Calculated properties

Q: What does r²SCAN-D4//ωB97X-D3(BJ) give for the gas-phase ion-pair formation e⁻ + IMe → C4H5N2⁻ (SMILES C[N+]1=[C-][N]C=C1) + CH3⁺ + e⁻ (parent molecule: 1,3-dimethylimidazol-2-ylidene) (remark: not checked against measurements)?
A: The thermochemical threshold energy at 0 K is 11.45 eV.